Computed values

When tetragonal Cr7Al (space group I4/mmm) is calculated with r²SCAN (remark: doubtful: the cells may be in different spin or electronic states, so their differences needn't come from the stated change), the bulk modulus B_0 is 248 GPa.
We ran PET-MAD-S 1.6 (machine-learned potential) on trigonal AuCu3Sn4 (space group P-3m1) and found that its lowest zone-centre optic mode frequency (negative when imaginary) is 50.41 1/cm.
When rhombohedral Ti2Co3Ga (space group R-3m) is calculated with GGA-PBEsol, the near-Fermi-level density of states (DOS, window half-width ≈ 0.2 eV) is 0.962 states/eV per atom, the G_VRH is 101.9 GPa, the Young's modulus (Voigt–Reuss–Hill average) is 262.1 GPa, the elastic stiffness coefficient c11 is 360.9 GPa, the elastic stiffness coefficient c12 is 112.5 GPa and the elastic stiffness coefficient c13 is 132.2 GPa.
When rhombohedral HgIn4P4S (space group R3m) is calculated with TPSS, the electron effective mass is 0.05 m₀.